Calculated properties

* Ga3Ni on amorphous SiO2: r²SCAN (remark: a learned potential made the glass) EWF 4.237 eV, separated-electrode WF 4.302 eV, ideal work of separation with unrelaxed surfaces 0.098 J m-2
* Fm-3m Au(111) on a R-3m B(10-11) substrate: r²SCAN+rVV10 with HSE06 band edges (remark: this method failed a lab check: a barrier's change between two metals on one substrate) n-type Schottky barrier 1.69 eV, p-type Schottky barrier 0.37 eV
* GaS/WSSe bilayer: r²SCAN+rVV10 interlayer binding energy 15.11 meV/Å^2, separation between the two sheets 3.545 Å, interface dipole energy -0.012 eV
* Ga2AsSb(110) contacted by Sn: r²SCAN interfacial energy 0.37 J m-2
* C2/m NbTe2(10-1) on a C2/c SrGeO3(11-1) substrate: r²SCAN+rVV10 with HSE06 band edges (remark: this method failed a lab check: a barrier's change between two metals on one substrate) n-type Schottky barrier 1.36 eV, p-type Schottky barrier 3.91 eV
* Pm-3m PrMg(110) on P63mc GaN(11-20): r²SCAN+rVV10 closest atomic contact across the interface 2.23 Å, interface dipole potential -1.06 eV
* film of P-3m1 HfSe2(0001) on Fm-3m KBr(100): r²SCAN+rVV10 work of separation 0.21 J m-2, closest atomic contact across the interface 3.68 Å, interface dipole potential 0.14 eV
* film of Fm-3m TbAs(100) on F-43m CdTe(100): r²SCAN+rVV10 closest atomic contact across the interface 2.64 Å, interface dipole potential -0.61 eV
* In0.1875Al0.375Ga0.4375As/GaAs heterojunction (substrate: GaAs(001)): HSE06+SOC CBO (GaAs relative to In0.1875Al0.375Ga0.4375As) -0.161 eV, VBO (In0.1875Al0.375Ga0.4375As relative to GaAs) -0.135 eV, calculated energy gap of In0.1875Al0.375Ga0.4375As 1.600 eV, calculated energy gap of GaAs 1.304 eV
* R-3m RbLaO2(0001) on R3m MoS2(0001): r²SCAN+rVV10 work of separation 0.32 J m-2, closest atomic contact across the interface 3.33 Å, interface dipole potential -2.89 eV
* c-BN(110) contacted by MgPd: r²SCAN with HSE06 band edges (remark: this method failed its lab check) n-type Schottky barrier 2.52 eV, p-type Schottky barrier 3.26 eV
* Ia-3 Tm2O3(110) on Pca21 HfO2(110): r²SCAN+rVV10 work of separation 3.44 J m-2, closest atomic contact across the interface 2.08 Å, interface dipole potential -1.03 eV
* c-BN(001) contacted by LaIr5: r²SCAN with HSE06 band edges (remark: this method failed its lab check) n-type Schottky barrier 3.88 eV, p-type Schottky barrier 1.90 eV
* P-3m1 Ba5Nb4O15(0001) on Immm Li2PdO2(011): r²SCAN+rVV10 with HSE06 band edges VBO (Ba5Nb4O15 relative to Li2PdO2) -2.31 eV, CBO (Ba5Nb4O15 relative to Li2PdO2) -1.45 eV
* GaAs/In0.0625Ga0.9375P0.8125Sb0.1875 heterojunction (substrate: GaAs(001)): HSE06+SOC CBO (In0.0625Ga0.9375P0.8125Sb0.1875 relative to GaAs) 0.245 eV, VBO (GaAs relative to In0.0625Ga0.9375P0.8125Sb0.1875) 0.020 eV, calculated energy gap of GaAs 1.304 eV, calculated energy gap of In0.0625Ga0.9375P0.8125Sb0.1875 1.570 eV
* film of Pm-3m TbZn(100) on Im-3m Mo(100): r²SCAN+rVV10 work of separation 3.98 J m-2, closest atomic contact across the interface 2.55 Å, contact potential difference Φ(TbZn) − Φ(Mo) 0.28 eV
* GaAs on Ge(001) with Bi incorporated on Ge sites at the interface, at a coverage of 1.55 × 10¹⁴ atoms cm⁻²: r²SCAN substitutional impurity energy in the bulk of the germanium, referenced to the principal interfacial site 0.12 eV, energy change on moving the dopant from the main interface site to the Ge lattice site in the seventh atomic layer on the Ge side 0.11 eV, energy at the substitutional site in the third Ge atomic layer relative to the main interface site 0.07 eV, E_rel (substitutional, Ge atomic layer 2, main interface site = 0) 0.09 eV, energy on the substitutional site in the first atomic layer of Ge relative to the main interface site 0.00 eV
* largely disordered AgHf/a-ZrO2 stack, with 4.5 interfacial O atoms per nm²: r²SCAN (remark: a learned potential made the glass; this method failed its lab check) EWF 3.702 eV
* WSeTe/SnSe2 bilayer: HSE06 with r²SCAN's spin-orbit shift (remark: unreliable, as it has next to no gap) calculated energy gap of SnSe2 1.452 eV, calculated energy gap of WSeTe 1.493 eV
* Zr3Ca on amorphous HfO2: r²SCAN with HSE06 band edges (remark: a learned potential made the glass; doubtful) p-type Schottky barrier 4.59 eV
* F-43m ZnTe(100)/F-43m GaSb(100) interface, fit 2: r²SCAN+rVV10 with HSE06 band edges VBO (ZnTe relative to GaSb) -0.51 eV; vs experimental value: the interface of GaSb with ZnTe: valence band offset 0.34 eV (in size, crystalline ZnTe on GaSb(110), photoemission)
* PtTeSe/WS2 bilayer: r²SCAN+rVV10 with HSE06 band edges CBO (PtTeSe relative to WS2) -0.706 eV
* 3C-SiC(110) contacted by ScSb: r²SCAN with HSE06 band edges (remark: this method failed its lab check) n-type Schottky barrier 0.61 eV, p-type Schottky barrier 1.61 eV
* InGaP2(001) contacted by Hf5Sn3: r²SCAN interfacial energy -0.32 J m-2